Computed values

conversion of adsorbed CH₃CH₂I to adsorbed CH₃CHI plus adsorbed hydrogen on Ru(0001) covered beforehand by 1.3 DMBD per nm², 1.59 nm² cell, dmbd: 2,3-dimethylbutadiene | r2SCAN+rVV10//rev-vdW-DF2 (remark: the same calculation in rev-vdW-DF2 missed its lab check on clean surfaces' barriers; any barrier to entering the layer is left out; only an estimate, as no saddle converged; further bonds break past the saddle; the top lies below the separated reactants or products) | apparent activation barrier, referenced to the gas-phase reactant: -0.85 eV
reaction Ir(EtCp)(chd)* → Ir(cyclo[C(CH2CH2)CHCHCHCH])(chd)* + H* on Ir(100), chd: 1,3-cyclohexadiene | optB88-vdW//rev-vdW-DF2 (remark: the same calculation in rev-vdW-DF2 missed its lab check) | apparent activation barrier, referenced to the gas-phase reactant: -0.90 eV
CH₃CH(CH₃)OH* → CH₃CH(CH₂)OH* + H* on Mo(110) precovered with 8.0 Cl/nm², cell cross-section 1.12 nm^2 | rev-vdW-DF2 (remark: this method missed its lab check on clean surfaces' barriers; the barrier may be too high, as the path starts above the reactants' lowest state; the layer rearranges into a higher form than its reference, and a lower one may exist) | apparent activation barrier, referenced to the gas-phase reactant: 1.13 eV | difference in gas-referenced transition-state energy between the covered and clean surfaces (covered − clean): 1.46 eV
the reaction HCOOH* → CHOH* + O* on Rh(111) precovered with 1.3 hfac per nm², 1.57 nm² cell, hfac: hexafluoroacetylacetonate | optB88-vdW//rev-vdW-DF2 (remark: the same calculation in rev-vdW-DF2 missed its lab check on clean surfaces' barriers; the barrier may be too high, as the path starts above the reactants' lowest state; any barrier to entering the layer is left out) | apparent activation barrier, referenced to the gas-phase reactant: 0.10 eV